the RPA on formation and cohesion (on r2SCAN's orbitals) gives orthorhombic ZrFeSi (#62) an E_coh (RPA) of 5.57 eV/atom.

r²SCAN predicts that Cd3Al2Se6 (R3) has a computed band gap of 2.0 eV.

diffusion Monte Carlo on cohesion (with LDA's fixed nodes, against r2SCAN) gives monoclinic Y₂OS₂ (#12) a cohesive energy correction ΔE_coh from diffusion quantum Monte Carlo of 0.10 eV/atom.

AFQMC on cohesion (with the RPA's size correction) predicts that monoclinic MgSiAsP (#9) has an AFQMC cohesive energy of 3.65 eV/atom and a proportion of the cohesion energy arising from correlation effects of 44 %.